Calculated properties

NiCu3 in I4/mmm by r²SCAN -> plasma energy (a) 6.0 eV, plasma energy (c) 6.5 eV
ZnTa2N4 in Fd-3m by r2SCAN + spin-orbit coupling (remark: The undoped crystal's own electrons and holes change the coefficient by 10 μV/K or more up to 10¹⁸ per cm³ at 600 K and up to 10¹⁹ at 900 K, and the second set's often at heavier doping and lower temperature too. Those values, of which some even have their sign reversed, hang on the gap, and on giving electrons and holes the same relaxation time. r2SCAN usually makes a gap too narrow. HSE06 gives these bands a gap of 1.10 eV) -> undoped Seebeck coefficient (300 K) -397 μV/K, undoped Seebeck coefficient (600 K) -241 μV/K, undoped Seebeck coefficient (900 K) -170 μV/K
double perovskite Ca2MgWO6, 300 K by r²SCAN -> cubic forces at classical thermal displacements percent of harmonic 15, four phonon percent of heat carrying phonons scattering 7, tunnelling percent of conductivity 10
chalcopyrite InAlAs2 in I-42d by r²SCAN -> band edge's slope at 300 K (conduction edge at a fixed lattice) -0.15 meV/K, band edge's zero point shift (conduction edge at a fixed lattice) -19 meV, band edge's shift at 300 K (conduction edge at a fixed lattice) -54 meV